crystal & case & method & remark & core-level Hf 4f7/2 binding energy (from the vacuum level of the adsorbate-free surface, calibrated to one measured line) [eV] \\
\hline
a-HfO$_2$ with OH coverage of 6.7 nm⁻² & surface Hf atom (bonded to 6 O, and to I of the adsorbate; 3.3 Å below the adsorbate-free surface's top heavy atom) beside intact adsorbed EtI, surface coverage 0.84 nm⁻² & HSE06 ΔSCF on r2SCAN+rVV10 geometries & its lab check passed, but had no case like this; one small patch, and a learned potential made the glass; its calibration, in a metal, may not carry over; less sure for a transition metal in a compound & 20.75 \\